{"compound": "KMgSb", "space_group": "P4/nmm", "system": "element: K", "method": "r²SCAN, harmonic", "lowest zone-center optical phonon frequency (r2SCAN, negative if imaginary) [cm⁻¹]": 80, "ω_max(Γ) (r2SCAN, no LO-TO splitting) [cm⁻¹]": 269, "minimum r2SCAN phonon frequency at cell-doubling zone-boundary points (negative if imaginary) [cm⁻¹]": 27, "r2SCAN most negative phonon frequency (0 if no imaginary modes) [cm⁻¹]": 0, "highest phonon frequency calculated with r2SCAN [cm⁻¹]": 276, "phonon DOS centroid (r2SCAN) [cm⁻¹]": 136}